Simulation summary

DFT-r2SCAN predicts that an O atom (bonded to 1 In and 3 Zn; 2.59 Å from the defect) at interstitial H (charge -1; as a hydroxyl; nearest metals Zn at 2.4 Å, In at 2.4 Å, Zn at 2.4 Å, In at 2.5 Å and Zn at 2.9 Å) in amorphous mixed oxide of indium, gallium and zinc in the atomic proportions 5:1:6 (remark: such values missed their lab check; a learned potential made the glass; the structure isn't a minimum in HSE06; it may ionize in a larger cell; metals trap two of the electrons, and in HSE06 such forms are almost never as stable as charge +1) has a NQCC C_Q for ¹⁷O of -1.70 MHz and an asymmetry parameter of the nuclear quadrupole interaction of 0.85.

DFT-r2SCAN predicts that an O atom (bonded to 1 In, 1 Ga and 2 Zn; 3.40 Å from the defect) at interstitial H (charge +1; as a hydroxyl; nearest metals Ga at 2.4 Å, Zn at 2.6 Å, Ga at 2.7 Å, Ga at 2.9 Å and Zn at 3.0 Å) in amorphous mixed oxide of indium, gallium and zinc in the atomic proportions 1:3:2 (remark: such values missed their lab check; a learned potential made the glass) has a NQCC C_Q for ¹⁷O of -2.08 MHz and an asymmetry parameter of the nuclear quadrupole interaction of 0.68.

HSE06 on r²SCAN geometries gives an O atom (bonded to 2 Ga and 2 Zn at 1.85 to 2.23 Å) in amorphous gallium zinc oxide with an atomic Ga:Zn ratio of 2:1 (quenched structure 3, no defects) (remark: such values missed their lab check; a learned potential made the glass) a NQCC C_Q for ¹⁷O of -4.09 MHz.

LAK on r²SCAN geometries gives an O atom (bonded to 3 Ga; 3.48 Å from the defect) at an O vacancy holding two H (charge 0; as two H on metals; the missing O was bonded to 2 Ga and 1 Zn; nearest metals Ga at 1.8 Å, Ga at 2.4 Å, Zn at 2.6 Å, Ga at 3.0 Å and Ga at 3.6 Å) in amorphous mixed oxide of indium, gallium and zinc in the atomic proportions 1:4:1 (remark: such values missed their lab check; a learned potential made the glass; includes a lasting rearrangement of the glass) a NQCC C_Q for ¹⁷O of 5.03 MHz.

LAK on r²SCAN geometries gives an O atom (bonded to 4 In; 3.81 Å from the defect) at interstitial H (charge +1; as a hydroxyl; nearest metals Zn at 2.3 Å, In at 2.4 Å, In at 2.4 Å, In at 2.6 Å and In at 3.7 Å) in amorphous indium zinc oxide with an atomic In:Zn ratio of 5:1 (remark: such values missed their lab check; a learned potential made the glass) a NQCC C_Q for ¹⁷O of 1.41 MHz.

HSE06 on r²SCAN geometries gives an O atom (bonded to 4 In at 2.13 to 2.40 Å) in amorphous indium zinc oxide with an atomic In:Zn ratio of 2:1 (quenched structure 7, no defects) (remark: such values missed their lab check; a learned potential made the glass) a NQCC C_Q for ¹⁷O of 2.21 MHz.

LAK on r²SCAN geometries predicts that an O atom (bonded to 2 Ga and 1 Zn; to 1 In, 2 Ga and 1 Zn without the defect; 2.76 Å from the defect) at interstitial H (charge -1; as a hydroxyl; nearest metals Ga at 2.4 Å, Ga at 2.4 Å, In at 2.8 Å, Ga at 2.9 Å and Ga at 3.0 Å) in amorphous mixed oxide of indium, gallium and zinc in the atomic proportions 1:2:1 (remark: such values missed their lab check; a learned potential made the glass; it may ionize in a larger cell; metals trap two of the electrons, and in HSE06 such forms are almost never as stable as charge +1; includes a lasting rearrangement of the glass) has a NQCC C_Q for ¹⁷O of 4.88 MHz.

DFT-r2SCAN predicts that an O atom (bonded to 3 Ga and 1 Zn; to 3 Ga without the defect; 3.33 Å from the defect) at an O vacancy (charge 0; the missing O was bonded to 3 Ga; nearest metals Ga at 1.2 Å, Ga at 1.7 Å, Ga at 2.6 Å, Ga at 3.1 Å and Ga at 3.1 Å) in amorphous gallium zinc oxide with an atomic Ga:Zn ratio of 5:1 (remark: such values missed their lab check; a learned potential made the glass; includes a lasting rearrangement of the glass; the sign means little, as η is near 1) has a NQCC C_Q for ¹⁷O of -3.71 MHz and an asymmetry parameter of the nuclear quadrupole interaction of 0.90.